Simulation summary

Calculations on Cr₇Co [P4/mmm, no. 123] (middle pair) with mBEEF (remark: doubtful) yield a near-Fermi-level density of states (DOS, window half-width ≈ 0.4 eV) of 0.534 states/eV per atom, a spin polarization near the Fermi level of 68.20 %, a total magnetization of the cell of 6.646 Bohr magnetons and a maximum site-projected spin moment of 2.866 Bohr magnetons. With r²SCAN, we obtain for Nb incorporated on the Ti sublattice (Nb_Ti) (site 2 of 2) in Ta₅Ti₃C₈ [C222, no. 21] (1/6 substitution) a near-Fermi-level density of states (DOS, window half-width ≈ 0.4 eV) of 0.294 states/eV per atom. Calculations on Sn substituting for In in TaCo2In [Fm-3m] (25% Sn) with DFT-LDA yield a near-Fermi-level density of states (DOS, window half-width ≈ 0.4 eV) of 0.805 states/eV per atom, a spin polarization near the Fermi level of -23.40 %, a total magnetization of the cell of 6.655 Bohr magnetons and a maximum site-projected spin moment of 0.827 Bohr magnetons. Calculations on a neutral Pd-on-Se antisite (3-fold site) in Pd5Se8 [I-4m2] (26-atom cell) with r²SCAN yield a near-Fermi-level density of states (DOS, window half-width ≈ 0.4 eV) of 0.434 states/eV per atom. With r²SCAN, we obtain for TaMnB₄ [P6/mmm, no. 191] a near-Fermi-level density of states (DOS, window half-width ≈ 0.4 eV) of 0.243 states/eV per atom and a maximum site-projected spin moment of 2.584 Bohr magnetons. Calculations on Sc₈SnBi₃ [I4mm, no. 107] with r²SCAN yield a near-Fermi-level density of states (DOS, window half-width ≈ 0.4 eV) of 0.798 states/eV per atom and a ΔH_mix relative to Sc₂Sn (P4/nmm) and Sc₂Bi (P4/nmm) of -7.484 meV/atom. Calculations on CSi₃ [Cmme, no. 67] with BLYP yield a near-Fermi-level density of states (DOS, window half-width ≈ 0.4 eV) of 0.135 states/eV per atom. Calculations on Hf₄C₃S [R3̄m, no. 166] with optPBE-vdW yield a near-Fermi-level density of states (DOS, window half-width ≈ 0.4 eV) of 0.316 states/eV per atom. Calculations on Zn incorporated on the In sublattice (Zn_In) in MgRh₃In₂ [P3̄m1, no. 164] (1/12 substitution) with r²SCAN yield a near-Fermi-level density of states (DOS, window half-width ≈ 0.4 eV) of 0.297 states/eV per atom. With GGA-PBEsol, we obtain for La2Ir4Sn3Ge [P-4m2] a near-Fermi-level density of states (DOS, window half-width ≈ 0.4 eV) of 0.563 states/eV per atom. With optPBE-vdW, we obtain for Bi incorporated on the Ti sublattice (Bi_Ti) in L12 TiRh₃ (25% Bi doping) a near-Fermi-level density of states (DOS, window half-width ≈ 0.4 eV) of 0.852 states/eV per atom. Calculations on S incorporated on the P sublattice (S_P) in Pd₅CdP [P4/mmm, no. 123] (1/4 substitution) with HSE yield a near-Fermi-level density of states (DOS, window half-width ≈ 0.4 eV) of 0.222 states/eV per atom. With DFT-LDA, we obtain for Sb substituting for Se (site 1 of 4) in TaW3S4Se4 [Cm] (12.5% Sb) a near-Fermi-level density of states (DOS, window half-width ≈ 0.4 eV) of 0.280 states/eV per atom. With optPBE-vdW, we obtain for BaPbVO₄ [Cmcm, no. 63] a near-Fermi-level density of states (DOS, window half-width ≈ 0.4 eV) of 0.345 states/eV per atom, a spin polarization near the Fermi level of 80.43 % and a maximum site-projected spin moment of 0.822 Bohr magnetons. With GGA-PBEsol, we obtain for a neutral Ba-site vacancy (V_Ba) in Ba₂RuAlO₆ [Fm3̄m, no. 225] (30-atom supercell) (remark: not the ground state; doubtful: the moment doesn't fit the electron count, so bands are partly filled on this k-mesh) a near-Fermi-level density of states (DOS, window half-width ≈ 0.4 eV) of 0.397 states/eV per atom, a spin polarization near the Fermi level of 37.09 %, a total magnetization of the cell of 6.369 Bohr magnetons and a maximum site-projected spin moment of 1.145 Bohr magnetons. Calculations on Pb incorporated on the Nb sublattice (Pb_Nb) in A15 Nb₃Pt [Pm3̄n, no. 223] (4.17% Pb doping) with HSE yield a near-Fermi-level density of states (DOS, window half-width ≈ 0.4 eV) of 0.714 states/eV per atom.